Simulation summary

| Formula | Space group | System | Method | Result |
|---|---|---|---|---|
| Al5N2P2Sb | R3m | +2.25% uniaxial strain along [11-20], other dimensions held | r²SCAN | E_strained − E_unstrained 2.586 meV/atom; applied uniaxial stress (σ > 0 for tension) 2.382 GPa |
| alpha-NaFeO2-type SrHfN2 | R-3m | - | GGA-PBEsol | minimum optical phonon frequency ω_min at the Γ point (imaginary modes negative) 94.84 cm^-1; isotropic average of the lattice thermal conductivity tensor at 300 K 8.887 W m⁻¹ K⁻¹; κph(300 K) perpendicular to the c axis 9.776 W m⁻¹ K⁻¹; lattice thermal conductivity parallel to c (300 K) 7.111 W m⁻¹ K⁻¹; lattice thermal conductivity (κxx + κyy + κzz)/3 at 300 K with one isotope per element 8.949 W m⁻¹ K⁻¹ |
| ZrGa2Ge | P4/mmm | - | MS-B86bl | D(E) averaged from about 0.2 eV below to about 0.2 eV above EF 0.444 states/eV per atom |
| Li3InAl2S6 | I-4 | - | GGA-PBEsol | volume 20.5 A^3/atom |
| MnPt2Ni2 | C2/m | - | r²SCAN | D(E) averaged from about 0.4 eV below to about 0.4 eV above EF 0.899 states/eV per atom; electron spin polarization in an energy window around EF -39.48 %; highest zone-center phonon frequency of the computed cell 345.6 cm^-1; largest local spin magnetic moment μ_spin 3.689 μB |
| Ir7Sn | Fm-3m | - | HSE | D(E) averaged from about 0.2 eV below to about 0.2 eV above EF 0.733 states/eV per atom |
| TaNiCo4 | F-43m | - | HSE | D(E) averaged from about 0.2 eV below to about 0.2 eV above EF 0.617 states/eV per atom; electron spin polarization in an energy window around EF -62.08 %; largest local spin magnetic moment μ_spin 2.098 μB |
| WCoPt | Imm2 | - | r²SCAN | largest Pt–ligand distance in the first coordination shell 2.716 Å |